Calculated properties

interstitial F in the subsurface of Al/Ru-terminated RuAl(110) (8 F adatoms per cell (10.5 nm⁻²), the most weakly bound one moved to its preferred site between 2.15 and 4.3 Å deep while the rest remain adsorbed) was studied in rev-vdW-DF2 (remark: this method missed its lab check on pure metals; metastable, as a structure with a displaced host atom lies over 1 eV lower; reference state: metastable, as a structure with a displaced host atom lies over 1 eV lower), where its relative energy vs. surface F equals 3.30 eV.